Simulation summary

Formula, Space group, Method, Result
Ba-Mg-Ga compound BaMgGa₄, "Pmmm, orthorhombic", DFT (PBE), frequency of the lowest Γ-point optical mode (negative values denote imaginary frequencies) 38.22 cm⁻¹
Al₂InN₃ (aluminum indium nitride), "P3̄m1, trigonal", PET-OMat-S (machine-learned potential), cell volume per atom 9.9 Å³ per atom